First-principles data

Compound  Case  Method  Remark  Result
hydroxylated monoclinic HfO2(001), with 7.6 bridging OH per nm², after replacing 3.8 OH per nm² by Cl  simulation cell with a 1.05 nm² cross-section parallel to the surface  r²SCAN+rVV10  from a provisional projection  mean ICOHP of the intact Hf–O back bonds before modification, for surface Hf bonded to 1 Cl of the added atoms -5.16 eV; final-state average ICOHP of the unbroken back bonds to O of surface Hf atoms having 1 added Cl neighbors -4.98 eV
initially bare amorphous InGaZnO4, after adsorbing 12.0 HF per nm²  1.16 nm² cell  r²SCAN+rVV10  a rebuilt layer, which a real surface needn't reach; from a provisional projection; one patch of a glass that a learned potential made  mean ICOHP of the intact Zn–O back bonds before modification, for surface Zn bonded to 2 F of the added atoms -2.16 eV; final-state average ICOHP of the unbroken back bonds to O of surface Zn atoms having 2 added F neighbors -1.46 eV
pristine rutile TiO2(110) after adsorption of 7.8 HBr/nm²  simulation cell with a 1.15 nm² cross-section parallel to the surface  r²SCAN+rVV10  from a provisional projection; sensitive to the slab's thickness  mean ICOHP of the intact Ti–O back bonds before modification, for surface Ti bonded to 1 Br of the added atoms -4.71 eV; final-state average ICOHP of the unbroken back bonds to O of surface Ti atoms having 1 added Br neighbors -3.82 eV
a rearranged form of amorphous SiO2 with OH, after replacing 2.8 OH per nm² by F  1.45 nm² cell  r²SCAN+rVV10  from a provisional projection; one patch of a glass that a learned potential made  mean ICOHP of the intact Si–O back bonds before modification, for surface Si bonded to 1 F of the added atoms -8.85 eV; final-state average ICOHP of the unbroken back bonds to O of surface Si atoms having 1 added F neighbors -9.02 eV
initially pristine α-Al2O3(0001) with HCl adsorbed at 15.3 nm⁻²  simulation cell with a 1.37 nm² cross-section parallel to the surface  r²SCAN+rVV10  a rebuilt layer, which a real surface needn't reach; from a provisional projection  mean ICOHP of the intact Al–O back bonds before modification, for surface Al bonded to 1 Cl of the added atoms -4.73 eV; final-state average ICOHP of the unbroken back bonds to O of surface Al atoms having 1 added Cl neighbors -5.60 eV